GaAs doped with silicon to a concentration of 4×10¹⁴ cm⁻³ at a strain of +0.3%
functional: VASP (r2SCAN)
remark: the next with an even envelope
ΔE to the next level: 12.2 meV

LaPdGe2 in Cmcm, (110) surface
functional: DFT (r2SCAN)
surface energy per unit area: 1.11 J/m2

β-RhLiO$_2$
functional: DFT (r2SCAN)
bulk modulus: 133 GPa

+0.5%-strained surface with F–Si(NH)–O–Si–F dimers
functional: VASP (PBE, initial state)
2p core-level shift (CLS) of the right-hand silicon atom: 1.03 eV

Ir$_3$Sc$_2$Ge in P6$_3$/mmc
functional: DFT (r2SCAN)
ΔH$_f$: -0.91 eV per atom

Zn$_3$AsI$_3$ in Amm2
functional: hybrid DFT (HSE06)
calculated smallest direct gap: 2.33 eV

Pt$_3$Cs$_2$Ge$_2$Si$_2$ in I222
functional: r2SCAN+rVV10
calculated band-gap energy: 0.00 eV

AlTmO$_3$ in Pnma
functional: DFT (r2SCAN)
V/N: 9.9 Å^3/atom

La2PI2 in P-3m1
functional: vdW-DF3-opt2
energy cost of exfoliation per unit area (ΔE$_{exf}$): 14.5 meV/Å²

LaYSiCl in P3m1
functional: DFT (PBE)
V/N: 27.5 Å^3/atom

TaUO$_5$F in P$\bar{1}$
functional: r2SCAN+rVV10
V/N: 14.4 Å^3/atom

(CH3)3Si–N(CC(F)(F)F)CC(F)(F)F at T = 225 °C
functional: B3LYP-D3(BJ) energies with OrbMol vibrations in transition-state theory
log₁₀ of the oxide selectivity S$_{oxide}$: 6.36